First-principles data

With r²SCAN+rVV10, we obtain for the reaction N-H* + Ge(OEt)4 → N-Ge(OEt)3* + EtOH (first ligand exchange) on β-Si3N4(0001) with 6.0 NH2 and 6.0 NH per nm² (1.50 nm² cell) a final-state Ge–N bond length (new bond) of 1.79 Å.